{"formula": "Al3Sc", "sg": "Pm-3m", "case": "interstitial O next to a vacancy of Al, in a hole beside the vacant site", "xc": "RPBE", "remark": "not checked against measurements", "ΔE_f relative to the most stable O site (Al-rich limit set by E_f = 0 for a native defect) [eV]": 1.36, "ΔE_f relative to the most stable O site (Sc-rich limit set by E_f = 0 for a native defect) [eV]": 0.39, "relative formation energy of O (most stable site = 0) at chemical potentials midway between the two limits [eV]": 0.76}
{"formula": "diplatinum silicide", "sg": "I4/mmm, No. 139", "case": "complex formed by a Si vacancy defect and O in an interstitial position, in a hole beside the vacant site", "xc": "GGA-PBEsol", "remark": "not checked against measurements", "ΔE_f relative to the most stable O site (Pt-rich limit set by E_f = 0 for a native defect) [eV]": 0.00, "ΔE_f relative to the most stable O site (Si-rich limit set by E_f = 0 for a native defect) [eV]": 4.55, "relative formation energy of O (most stable site = 0) at chemical potentials midway between the two limits [eV]": 2.24}